1. Ag2AsBa2Sb(11-20) (space group P-6m2, #187), slab thickness = 7.0 Å: r2SCAN+D3(BJ)-ATM ionization energy 3.73 eV
2. ScBi2S4Cl (space group C2/m), (010) surface, 9.8 Å film: HISS ionization energy 6.63 eV
3. Cl6Cu2Te (space group R-3, #148), 2D form, 1-layer slab: HSE06+D3 ionization energy 6.85 eV
4. CsCrVCl6 (space group P312), (11-20) surface, 9.3 Å film: PBEsol ionization energy 4.75 eV
5. NaRhS2(11-20) (space group P-3m1, #164), slab thickness = 10.8 Å: WC ionization energy 4.61 eV
6. In3AlN2As2 (space group Cm), (010) surface, 5.5 Å film: r2SCAN+rVV10 ionization energy 5.13 eV
7. BaGeP2(110) (space group I-42d, #122), slab thickness = 15.2 Å: r²SCAN ionization energy 3.97 eV
8. Cd2KNaSb2(11-20) (space group P-3m1, #164), slab thickness = 9.6 Å: HSE06 ionization energy 4.05 eV
9. Cd2SeTe(110) (space group I-42d, #122), slab thickness = 6.7 Å: PBEsol ionization energy 5.42 eV
10. CaF6Ti(110) (space group Fm-3m, #225), slab thickness = 11.6 Å: BEEF-vdW ionization energy 9.06 eV
11. Ag2GeS3 (space group Imm2), (100) surface, 3.8 Å film: HSE06 ionization energy 6.19 eV
12. Bi2SSeI2 (space group Pm), sheet, 3 layers: TASK (remark: doubtful) ionization energy 6.15 eV
13. ClLaO2Pb(010) (space group P21/m, #11), slab thickness = 8.2 Å: PBEsol+D3 ionization energy 4.77 eV
14. AlAuBr3Cl, Se_Br (site 2 of 3) in a sheet, site fraction 1/18: r²SCAN (remark: doubtful) ionization energy 6.97 eV
15. BiCdClS2(100) (space group C2/m, #12), slab thickness = 12.7 Å: r²SCAN ionization energy 5.25 eV
16. IORb3(11-20) (space group P63/mmc, #194), slab thickness = 7.7 Å: r2SCAN+D4 ionization energy 2.07 eV
17. Cd5Se4Te(100) (space group I-4, #82), slab thickness = 4.9 Å: HSE06 ionization energy 6.12 eV
18. Ag2BaS2Se2Sn(100) (space group C2, #5), slab thickness = 4.1 Å: r2SCAN+SOC ionization energy 5.80 eV
19. Cs2H5N(010) (space group Cm, #8), slab thickness = 10.9 Å: HSE06 ionization energy 3.71 eV
20. F6MgMn2(0001) (space group R-3, #148), slab thickness = 20.3 Å: r²SCAN (remark: doubtful: the cell's symmetry or starting geometry may have kept it from a lower structure) ionization energy 6.84 eV
21. KO6RuTe(11-20) (space group P312, #149), slab thickness = 10.4 Å: r²SCAN (remark: not the ground state) ionization energy 6.24 eV
22. CaO3, thin (010)-oriented layer, approximately 9 Å thick: LDA ionization energy 5.23 eV
23. Sn2PtS4Se2, neutral Sn vacancy (next to 3 S and 3 Se) in a sheet, 27-atom cell: rev-vdW-DF2 (remark: doubtful) ionization energy 6.17 eV
24. Re2SeTe3 (space group P-1), sheet, 2 layers: BEEF-vdW ionization energy 4.95 eV